* CrFePt2 [Pmmm]: r2SCAN density of states within about 0.4 eV of the Fermi level 0.690 states/eV per atom, largest spin moment on one atom 3.269 μB
* monoclinic La₄YLuO₉ [Cm, no. 8], +1% biaxial strain parallel to (100), zero out-of-plane strain: PBEsol energy relative to the unstrained cell 2.277 meV/atom, mean in-plane stress, positive in tension 2.694 GPa
* orthorhombic GeSi₂O₆ [C222, no. 21], pressure: 9 GPa: LDA volume 13 Å³/atom
* hexagonal MoReS₄ [P6̄m2, no. 187], in the MoReSe₄ lattice: LDA density of states within about 0.2 eV of the Fermi level 0.474 states/eV per atom, largest spin moment on one atom 0.000 μB
* In3Al2Sb5 [Imm2]: HSEsol computed smallest direct gap 1.055 eV
* monoclinic ScAlGa₂N₄ [Pm, no. 6]: PBEsol mean distance from the Al site to its 4 nearest neighbours 1.924 Å
* Mg2STe [P3m1], +2.4% biaxial strain in the (11-20) plane, other dimensions held: PBEsol0 computed smallest direct gap 2.702 eV
* Ti2CuAl [Pmmm]: PBEsol volume 15 Å³/atom